Calculated properties

hydroxylated α-Al2O3 (0001) facet with bridge-bonded OH at a surface concentration of 15.3/nm², F atom (bonded to W; accepting an H bond from O; one of 4 alike) of intact adsorbed WOF4, coverage 0.73 per nm² by r²SCAN on r²SCAN+rVV10 geometries -> Bader charge of F (ground state) -0.63 e, range of the initial-state F 1s shifts over the like atoms (highest less lowest) 0.08 eV